amorphous In-Ga-Zn oxide (In:Ga:Zn = 2:3:1), O atom (bonded to 1 In, 2 Ga and 1 Zn at 1.88 to 2.13 Å), defect-free, quenched sample 5 by r²SCAN (remark: such values missed their lab check; a learned potential made the glass) => quadrupole coupling C_Q of ¹⁷O -2.16 MHz, field-gradient asymmetry η 0.80
amorphous In-Ga mixed oxide with a molar In-to-Ga ratio of 1:5, O atom (bonded to 1 In and 2 Ga; 2.77 Å from the defect) at an O vacancy (charge 0; the missing O was bonded to 3 Ga; nearest metals Ga at 1.4 Å, Ga at 1.6 Å, Ga at 2.8 Å, Ga at 3.2 Å and Ga at 3.4 Å) by r²SCAN (remark: such values missed their lab check; a learned potential made the glass) => quadrupole coupling C_Q of ¹⁷O 4.90 MHz, field-gradient asymmetry η 0.33